When the recoil ejection of O from the surface of rearranged form of bare β-Ga2O3(010) (topmost O, bonded to 2 Ga atoms of the slab, initial velocity along the outward normal, 1.37 nm² supercell, T = 0 K) is calculated with DFT-r2SCAN, the mean length of its O-Ga bonds to the surface (before the kick) is 1.83 Å, the Bader partial charge on the recoil oxygen atom before it is kicked is -1.18 e and the mean Bader charge on the bonded Ga neighbors before the kick is 1.87 e.